{"formula": "beta-tin", "sg": "I41/amd", "xc": "DFT (PBEsol)", "lattice constant a [Å]": 5.829, "c [Å]": 3.163, "calculated density [g/cm³]": 7.339, "nearest-neighbor distance averaged over all atoms [Å]": 3.020, "minimum first-shell distance around Sn [Å]": 3.020, "maximum first-shell Sn–neighbour separation r_max [Å]": 3.163, "experiment": "a = 5.832, c = 3.182 Å (tetragonal, powder, 298 K, X-ray diffraction), density 7.3 g/cm³ (white tin, 293 K)"}
{"formula": "RbPb2I5", "sg": "I4/mcm", "case": "+1.5% biaxial strain in the (110) plane", "xc": "DFT (PBEsol)", "lattice constant a [Å]": 8.900, "c [Å]": 15.68, "calculated density [g/cm³]": 6.068, "nearest-neighbor distance averaged over all atoms [Å]": 3.242, "minimum first-shell distance around Pb [Å]": 3.123, "maximum first-shell Pb–neighbour separation r_max [Å]": 3.519}
{"formula": "ZrO2", "sg": "P42/nmc", "case": "at 6 GPa", "xc": "DFT (PBEsol)", "lattice constant a [Å]": 3.559, "c [Å]": 5.104, "calculated density [g/cm³]": 6.330, "nearest-neighbor distance averaged over all atoms [Å]": 2.076, "minimum first-shell distance around O [Å]": 2.076, "maximum first-shell O–neighbour separation r_max [Å]": 2.076, "experiment": "ZrO2 (tetragonal, P42/nmc) at ambient pressure: a = 5.11 Å (face-centred fluorite-type cell), density 6.1 g/cm³"}
{"formula": "ZrTi3Si2Ge2", "sg": "Pm", "xc": "r2SCAN meta-GGA", "lattice constant a [Å]": 5.144, "cell parameter along the b axis [Å]": 3.679, "c [Å]": 7.277, "calculated density [g/cm³]": 5.616, "nearest-neighbor distance averaged over all atoms [Å]": 2.549, "interaxial angle β in the conventional cell [°]": 110.5}